Simulation summary

[r²SCAN] tetragonal Ag4S5Sb (space group I4/m, tetragonal): formation energy = -0.12 eV/atom
[r2SCAN+rVV10] monoclinic AsCsEuS3 (space group P2_1/c, monoclinic): formation energy = -1.38 eV/atom
[r2SCAN+rVV10] monoclinic Na2Te6Ti2U (space group C2/m, monoclinic): formation energy = -0.98 eV/atom
[r2SCAN+U] LiSrUBr6 (space group P-31c): formation energy = -1.97 eV/atom
[r²SCAN] tetragonal PdWZr2 (space group P4/mmm, tetragonal): formation energy = -0.30 eV/atom
[r2SCAN+rVV10] trigonal Cl9Mg2Rb3Sn (space group P-3m1, trigonal): formation energy = -2.07 eV/atom
[r²SCAN] monoclinic B2Na2O5Zn (space group C2/c, monoclinic): formation energy = -2.26 eV/atom
[r2SCAN+U] monoclinic Mn3O4 (space group C2/m, monoclinic): formation energy = -2.03 eV/atom [measured: Mn3O4 (I41/amd): formation enthalpy = -1387.8 kJ/mol (298 K)]
[r2SCAN+rVV10] Ba3Ag2Sb4 (space group C2/m): formation energy = -0.85 eV/atom
[r²SCAN] AgTeO3 (space group P21/c): formation energy = -0.80 eV/atom
[r²SCAN] monoclinic Pt2SiSr2 (space group C2/c, monoclinic): formation energy = -0.96 eV/atom
[r2SCAN+rVV10] monoclinic BrCl5In6 (space group C2/m, monoclinic): formation energy = -0.89 eV/atom